Computed values

We ran r2SCAN+rVV10 on Hf(NO3)4 adsorbed on bare Co(0001) slab (0.84 nm² of surface per supercell) (remark: a lower, reacted state exists) and found that its shortest distance from the molecule's N to the surface's Co is 1.99 Å, its shortest distance from the molecule's O to the surface's Co is 2.00 Å, its elongation of the molecule's most stretched N-O bond on adsorption is 20 % and its net Bader charge of the adsorbed molecule is -1.49 e.